Compound	Symmetry	System	Theory	Remark	Result
In-Ga-Zn oxide (amorphous, 2:2:1 metal atomic ratio)	-	O atom (of a hydroxyl; neighbours Zn at 1.99 Å (which has 4 O), In at 2.15 Å (6 O); H at 0.986 Å; 0.99 Å from the defect) at interstitial H (charge +1; as a hydroxyl; nearest metals Zn at 2.3 Å, Zn at 2.5 Å, In at 2.7 Å, Ga at 2.9 Å and Ga at 3.0 Å), 1 eV broadening, energy scale calibrated to ZnO's measured peak	r²SCAN with half a core hole	such values missed their lab check; a learned potential made the glass; includes a lasting rearrangement of the glass	O K-edge onset energy (σ = 0.25 Mb) 533.29 eV; O K-edge XAS centroid (528–548 eV) 540.05 eV; photon energy of the 1st of 3 absorption maxima at the oxygen K edge 534.9 eV; position of the 2nd of 3 oxygen K-edge absorption peaks 537.2 eV; energy position of peak 3 of 3 in the O K-edge absorption spectrum 540.1 eV
OH-terminated α-cristobalite SiO2(101), 4.9 single SiOH/nm²	-	reaction O-Mn(iPr-amd)* + NH3 → O-Mn(NH2)* + HiPr-amd (co-reactant's ligand exchange; following O-H* + Mn(iPr-amd)2 → O-Mn(iPr-amd)* + HiPr-amd; the grafted Mn is bonded to one O and one OH of the surface; iPr-amd = N,N'-diisopropylacetamidinato), 1.63 nm² cell	transition-state theory on r²SCAN+rVV10	this method missed its lab check on barriers; a barrierless path may exist	log10 k_ads→TS (k in s⁻¹) at 400 °C 6.4
lanthanum-doped, cation-deficient Zn0.67Mg0.33O, hexagonal BN-like polymorph with planarity enforced, 4.17% dopant and 2.08% compensating vacancies on cation sites	-	stress-free, one quasi-random Zn29Mg16La2O48 cell	r²SCAN+rVV10	not checked against measurements	a lattice parameter 3.471 Å; unit-cell edge c 4.387 Å
3C-SiC	-	vacant carbon site paired with a phosphorus dopant on a silicon site, 3C polytype, charge 0, spin 1/2, about Cs symmetry, nucleus: Si with 3 C at 1.87 to 1.89 Å, with the most spin	DD-PBE0 on HSE06 geometries	the isotropic part lacks core polarization	isotropic ²⁹Si hyperfine parameter A_iso -274 MHz; anisotropic ²⁹Si hyperfine constant b (A∥ = a + 2b) -34.5 MHz
La-doped tetragonal (P42/nmc) HfO2 with La on 6.25% of cation sites and compensating vacancies on 1.56% of O sites	-	clamped to the polar phase's (111) plane at +2% biaxial strain, in its own lowest orientation, one quasi-random Hf30La2O63 cell	HSE06 on r²SCAN+rVV10 geometries	the same calculation in r2SCAN+rVV10 missed its lab check; the tetragonal cell is distorted, and is tetragonal only on average	ΔE vs. polar Pca21 film 11.3 meV per formula unit
amorphous HfAl2O5	-	reaction Hf-O + H2 → Hf-H + H-O of one molecule with one Hf-O bond, at one 2.09 Å bond picked for a low transition state, with the attacked Hf bonded to 6 O, and the leaving O to 2 Al and 1 Hf at angles of 99° and 111° to the bond	PBE0-D3(BJ) on r²SCAN+rVV10 geometries	barely checked against measurements; a learned potential made the glass; other bonds change too; probably about 0.2 eV too low, to judge by coupled cluster on molecules; the search is unsure in glasses with a metal; includes the molecule's move from another atom, where it may react more easily; the attacked bond doesn't fully break	activation energy relative to the molecule's lowest-energy state next to the bond 0.54 eV
a Si dangling bond (backed by three O) with added O near the interface of SiO2 on Si0.75Ge0.25(110) strained to Si	-	4.3 Å into the amorphous SiO2 from interface 2	r2SCAN	one site in one model; the site was built around H, so may be tight; a lower structure may be missing; not checked against measurements	binding energy relative to an isolated O atom (positive if bound) with the Fermi level at the valence band maximum of Si0.75Ge0.25 5.47 eV; binding energy relative to an isolated O atom with the Fermi level at midgap of Si0.75Ge0.25 (positive = bound) 6.02 eV; binding energy with respect to free atomic oxygen for a Fermi level at the Si0.75Ge0.25 conduction-band edge (positive means favourable) 6.31 eV
Ti-N bond breaking by aqueous HCl etchant on surface-oxidized Ti nitride (surface cluster model Ti(OH)3-NH2)	-	3 further explicit waters, etchant at 1 mol/L, its parts already together, a path on which the metal first binds the new group	PBE0-D3(BJ)/SMD//B3LYP-D4	this method missed its lab check; includes the metal's uptake of water; the metal may hold too few waters	Gibbs energy of activation Δ‡G for TS1 measured from the isolated reactants (formation of the Ti-Cl bond, 25 °C) -25.2 kJ mol⁻¹; ΔG of the intermediate vs. separated reactants (bond intact, new ligand other than H2O on the metal, 25 °C) -35.2 kJ mol⁻¹; ΔG of TS2 vs. separated reactants (Ti–N cleavage, 25 °C) -1.4 kJ mol⁻¹
Sb(C4H4O6)(OH)4⁻ (aq)	-	octahedral, singlet, ligand bound by 1 alcohol O and 1 carboxyl O, protonated at alcohol O and carboxyl O; ligand, in any protonation state: L-tartrate	B3LYP-D4/C-PCM with no outer waters	-	largest harmonic wavenumber 3768 1/cm
the third transition state in the aqueous oxidation of the Si-Sn bond of SiH3-SnH3 (a cluster model of SiGeSn) by HO2⁻	-	3 further explicit waters, etchant at 1 mol/L, multistep oxidation; at this point: Sn-O forms and O-O breaks	B3LYP-D4/C-PCM	-	distance between the central Si and the leaving Sn 5.201 Å; imaginary frequency magnitude 452 1/cm
gas-phase proton-transfer reaction In(CH3O)2Cl + CH3OH → In(CH3O)3 + HCl	-	-	collision-limit rate theory on CCSD(T)//ωB97X-D3(BJ)	the same calculation in ωB97M-V missed its lab check on rates; no saddle was found, and the real rate may be far lower	log10 of the upper-bound bimolecular rate constant in cm³/(molecule·s) at 100 °C (high-pressure limit) -22.9; log10 of the upper-bound bimolecular rate constant in cm³/(molecule·s) at 200 °C (high-pressure limit) -20.3; log10 of the upper-bound bimolecular rate constant in cm³/(molecule·s) at 300 °C (high-pressure limit) -18.6; log10 of the upper-bound bimolecular rate constant in cm³/(molecule·s) at 400 °C (high-pressure limit) -17.4
the reaction SiF(CH3)3* → Si(CH3)3* + F* on Pt(111)	-	-	rev-vdW-DF2	not checked against measurements	ΔE_rxn (species adsorbed separately) 1.03 eV
the gas-phase protolysis Ga(CH3)3 + (CH3)3CNH2 → Ga((CH3)3CNH)(CH3)2 + CH4	-	-	transition-state theory with Eckart tunneling on ωB97M-V//ωB97X-D3(BJ)	this method missed its lab check on rates	base-10 logarithm of the high-pressure-limit probability of reaction per collision at 100 °C -14.0; base-10 logarithm of the high-pressure-limit probability of reaction per collision at 200 °C -12.5; base-10 logarithm of the high-pressure-limit probability of reaction per collision at 300 °C -11.3; base-10 logarithm of the high-pressure-limit probability of reaction per collision at 400 °C -10.5
pristine Co(0001)	-	N atom (bonded to 3 C, and to Co of the surface) of intact adsorbed NMe3, coverage 1.19 per nm²	PBEsol ΔSCF on r²SCAN+rVV10 geometries	its lab check passed, but had no case like this	N 1s core-level binding energy relative to E_F (calibrated against one experimental peak) 400.06 eV
C2H5 on CH2CHCH2-precovered Mo(110) (2.7 CH2CHCH2/nm²)	-	1.12 nm² cell	rev-vdW-DF2	this method missed its lab check on clean surfaces	reaction energy of formation from gaseous CH4 and gaseous H2 0.66 eV; ΔE_ads relative to the clean surface (positive = weaker adsorption) 0.26 eV
Si3H8(ads) → SiH3SiHSiH3(ads) + H(ads) on TaSi2(10-12) (Si termination, Br precoverage 7.9 nm⁻²)	-	1.53 nm² cell	harmonic transition-state theory on r²SCAN+rVV10//rev-vdW-DF2	the same calculation in rev-vdW-DF2 missed its lab check on clean surfaces' barriers; the surface itself rearranges; an adsorbed state may be short-lived; the layer has a lower arrangement that the search missed; the layer rearranges into a higher form than its reference, and a lower one may exist; may include a further rebuilding of the surface; only an estimate, as no saddle converged	300 °C reverse rate constant per site at unit coverages, log10(k/s⁻¹) 2.8
AlH(CH3)2(a) → AlH(CH3)(a) + CH3(a) on Al-terminated RuAl(100) with 6.5 adsorbed CH3 per nm²	-	1.07 nm² cell	RPBE//rev-vdW-DF2	the layer rearranges into a higher form than its reference, and a lower one may exist	reverse E_a relative to isolated adsorbed products 0.63 eV; TS energy vs. gas-phase reactant 1.36 eV; ΔE_TS relative to the clean surface (gas-phase reference for both) 1.95 eV
zinc-blende GaP	F-43m	Rh on Ga's site, net spin 2 μB at charge 0 and 3 μB at charge -1, in a metastable form at charge 0	r2SCAN	such barriers missed their lab check, and real ones can be far lower	classical electron trapping barrier from configuration-coordinate potential energy curves, defect charge 0 before capture 1.43 eV; Marcus barrier for electron capture in charge state 0 1.45 eV; Marcus barrier height for hole trapping at the defect with charge -1 0.67 eV
tetragonal IrO2 (iridium oxide)	P42/mnm	sodium diffusing interstitially	RPBE on r²SCAN geometries	not checked against measurements	migration energy along [001] 0.19 eV; upper bound on the 3D migration barrier 2.84 eV; transition-state solution energy of Na, highest saddle, vs. elemental bulk Na 1.79 eV
splitting of SiH(OH)2-H at the Si-H bond by F⁻ under aqueous conditions	-	3 further explicit waters, etchant at 1 mol/L, an alternative to the lowest path found, associative path	DLPNO-CCSD(T)/CBS//B3LYP-D4 plus ωB97M-V/SMD solvation	this method missed its lab check	Gibbs energy of activation at 25 °C taken as the largest increase from the reactants or any preceding minimum 87.4 kJ mol⁻¹
first intermediate of Ge–O bond scission in Ge(OH)-OGeOH (GeO cluster model) by aqueous OH⁻	-	3 further explicit waters, etchant at 1 mol/L, associative path; at this point: adduct	B3LYP-D4/C-PCM	-	distance between the central Ge and the leaving O 1.915 Å
GeSe2 (amorphous)	-	reaction Se-Se + HCl → Se-Cl + H-Se of one molecule with one Se-Se bond, at one 2.44 Å bond picked as typical, with the attacked Se bonded to 1 Ge and 1 Se, and the leaving Se to 1 Ge and 1 Se at an angle of 93° to the bond	transition-state theory on r²SCAN+rVV10	not checked against measurements; a learned potential made the glass; other bonds change too; the gap nearly closes, so one determinant may be unreliable; no tunnelling or back reaction	log10(A/s⁻¹) at 900 °C (ZPE term included in A) 12.2
(0001)-oriented hexagonal La2O3 with a hydroxylated surface carrying 10.0 OH sites per nm²	-	surface O atom (bonded to H and 2 La, and to Al of the adsorbate; donating an H bond to O; 0.1 Å above the adsorbate-free surface's top heavy atom) beside the adsorbed product of the step O-AlMe2* + H2O → O-AlMe(OH)* + CH4 (earlier: AlMe3 monomer binds at O-H and loses Me as CH4), coverage 0.83 per nm²	r²SCAN+rVV10	one of several forms of this termination; the surface is metastable, as it has a lower form; the product may have lower forms	interatomic distance between bonded O and H atoms 0.98 Å; shortest O-La bond distance 2.59 Å; longest O-La bond distance 2.82 Å; r(O_surf–Al_ads) 1.80 Å; H···A contact length of the donated hydrogen bond (A = O) 1.87 Å
thermal ALD of MoSi2 on Mo/Si-terminated tetragonal MoSi2(110) from MoF6, then Si3H8	-	doses: 10 Pa for 2 s then 100 Pa for 10 s, with 5 s purges	a mean-field microkinetic model on optB88-vdW//rev-vdW-DF2 (worse than guessing on published processes)	this model missed its lab check; some by-products' volatility is assumed; saturation is unsure, as dense layers rebuild the surface; the window has gaps; a dose's limit may be the assumed depth at some temperatures	atomic layer deposition window, upper temperature (scanned 50–400 °C) 400 °C